Calculated properties

In₃TiC₃ (P6₃/mmc) | DFT (PBEsol) | density of states within about 0.4 eV of the Fermi level: 0.472 states/eV per atom | shear modulus (Hill average): 36.94 GPa | Young's modulus (Hill average): 99.53 GPa | elastic constant C11: 226.8 GPa | elastic constant C12: 135.4 GPa | elastic constant C13: 71.09 GPa
In₃AgAu₂Y₂Ca (Ima2) | HISS | density of states within about 0.4 eV of the Fermi level: 0.367 states/eV per atom
HfZrTi6N8 (Fmmm), +3% shear strain between [100] and [010] | r2SCAN meta-GGA | density of states within about 0.4 eV of the Fermi level: 0.396 states/eV per atom | energy relative to the unstrained cell: 4.650 meV/atom | shear stress: 4.915 GPa
In₆AgNiPd₄ (I4/mmm) | HSEsol | density of states within about 0.4 eV of the Fermi level: 0.225 states/eV per atom
Ti₂W₃Si₂C₇ (R3m), +2% uniaxial strain along [0001], other dimensions held | r2SCAN meta-GGA | density of states within about 0.4 eV of the Fermi level: 0.387 states/eV per atom | energy relative to the unstrained cell: 5.639 meV/atom | uniaxial stress, positive in tension: 7.218 GPa
AgNCO (Pm), Pm order with 0% unlike pairs | rVV10 | density of states within about 0.4 eV of the Fermi level: 0.162 states/eV per atom | energy relative to the P21/m order: 240.6 meV/atom
Hf2TaCo9 (R-3m) | DFT-LDA | density of states within about 0.4 eV of the Fermi level: 1.417 states/eV per atom
CuZn₇O₈ (P4/mmm), -2% biaxial strain in the (110) plane | r2SCAN meta-GGA | density of states within about 0.4 eV of the Fermi level: 0.064 states/eV per atom | spin polarisation near the Fermi level: -80.98 % | largest spin moment on one atom: 0.649 μB | energy relative to the unstrained cell: 7.522 meV/atom | mean in-plane stress, positive in tension: -6.328 GPa
NiTi (P31m), +1% uniaxial strain along [0001] | r2SCAN meta-GGA (remark: doubtful: the average over energy may be far from the value at the Fermi level itself, and can even change the other way) | density of states within about 0.4 eV of the Fermi level: 0.916 states/eV per atom
AlFe₄VSi₂ (R3m), -2.4% uniaxial strain along [0001] | v2-sregTM | density of states within about 0.4 eV of the Fermi level: 0.428 states/eV per atom
C10H12Cl2AgN4O2 (P-1), at 1.5 GPa | rVV10 (remark: doubtful: the average over energy may be far from the value at the Fermi level itself, and can even change the other way) | density of states within about 0.4 eV of the Fermi level: 0.089 states/eV per atom
Ni₄MoV (Pmmn) | HISS | density of states within about 0.4 eV of the Fermi level: 0.486 states/eV per atom
Co₃PtSi₈ (Cmmm) | DFT (PBEsol) | density of states within about 0.4 eV of the Fermi level: 0.287 states/eV per atom
Y₈Te₃ (R3̄m), on the lattice of Y8Se3 | r2SCAN meta-GGA | density of states within about 0.4 eV of the Fermi level: 0.960 states/eV per atom
Sc₂Ta₃S₆ (R32) | r2SCAN meta-GGA | density of states within about 0.4 eV of the Fermi level: 0.608 states/eV per atom
Fe₄N₃ (I4/mmm), spins alternating (110) planes | DFT (PBEsol) | density of states within about 0.4 eV of the Fermi level: 1.143 states/eV per atom | spin polarisation near the Fermi level: -15.10 % | largest spin moment on one atom: 2.004 μB | energy relative to the ferromagnetic start: 32.09 meV per Fe atom
Pd₈Mn (I4/mmm), no spin | HSE12s | density of states within about 0.4 eV of the Fermi level: 0.710 states/eV per atom
Ni₃S₄ (Fd3̄m), at 12 GPa | LAK | density of states within about 0.4 eV of the Fermi level: 0.536 states/eV per atom
Fe₄Pd₃Pt (I4/mmm), no spin | DFT-LDA | density of states within about 0.4 eV of the Fermi level: 2.109 states/eV per atom
Pd₂V₂GeSi (Pmc2₁) | HSE06 hybrid DFT | density of states within about 0.4 eV of the Fermi level: 0.381 states/eV per atom | spin polarisation near the Fermi level: -5.26 % | largest spin moment on one atom: 2.242 μB
Sr5Pt2Sn (I4/mcm) | r2SCAN meta-GGA | density of states within about 0.4 eV of the Fermi level: 0.542 states/eV per atom | shear modulus (Hill average): 16.82 GPa | Young's modulus (Hill average): 43.56 GPa | elastic constant C11: 55.69 GPa | elastic constant C12: 32.09 GPa | elastic constant C13: 24.42 GPa
In3HfRh8 (P3m1) | BLYP | density of states within about 0.4 eV of the Fermi level: 0.987 states/eV per atom
SnRh₄Y₂Mg₂Si₃ (P1̄), P-1 order with 42% unlike pairs | rev-vdW-DF2 | density of states within about 0.4 eV of the Fermi level: 0.465 states/eV per atom
Mo₂NbZrS₈ (P6̄m2) | GFN1-xTB (tight binding) | density of states within about 0.4 eV of the Fermi level: 0.324 states/eV per atom
Sn₃U (P4/mmm), +1.5% biaxial strain in the (110) plane | DFT (PBEsol) | density of states within about 0.4 eV of the Fermi level: 1.658 states/eV per atom | energy relative to the unstrained cell: 5.503 meV/atom | mean in-plane stress, positive in tension: 2.369 GPa
U4B3C5 (Pmm2), +2.4% uniaxial strain along [100] | HSE06 hybrid DFT | density of states within about 0.4 eV of the Fermi level: 0.672 states/eV per atom
Pd3Pt3Si8 (P2/m), on the lattice of Pd3Pt3Ge8 | r2SCAN meta-GGA (remark: doubtful: the cells may differ in a second way, such as a distortion that only some of them made, so their differences needn't come from the stated change) | density of states within about 0.4 eV of the Fermi level: 0.331 states/eV per atom
Sn₂Ga₆Cu₃Ca₃Si (C2) | DFT-LDA | density of states within about 0.4 eV of the Fermi level: 0.254 states/eV per atom
Ru₄PtPd₄Co₄ (I4/m) | DFT (PBEsol) | density of states within about 0.4 eV of the Fermi level: 1.294 states/eV per atom | spin polarisation near the Fermi level: -25.92 % | largest spin moment on one atom: 1.547 μB
Ta8NiC4S8 (R-3m), -0.5% biaxial strain in the (0001) plane | DFT (PBEsol) | density of states within about 0.4 eV of the Fermi level: 0.341 states/eV per atom | spin polarisation near the Fermi level: -5.45 % | largest spin moment on one atom: 0.383 μB | energy relative to the unstrained cell: 0.754 meV/atom | mean in-plane stress, positive in tension: -1.216 GPa
TaNb2WC4 (R3m), R3m order with 20% unlike pairs | OFR2 | density of states within about 0.4 eV of the Fermi level: 0.376 states/eV per atom
Mo₃HfS₆Te₂ (P3m1) | HSE06+D3(BJ) | density of states within about 0.4 eV of the Fermi level: 0.112 states/eV per atom